Computed values

## barium cobalt nitride (BaCo2N2) (space group I4/mcm), substitutional boron impurity at the nitrogen site, 1 of 12 replaced
optB86b-vdW results
density of states within about 0.4 eV of the Fermi level: 0.388 states/eV per atom

## Ag6Cu3AlIn2 (space group C2/m)
BLYP results
density of states within about 0.4 eV of the Fermi level: 0.300 states/eV per atom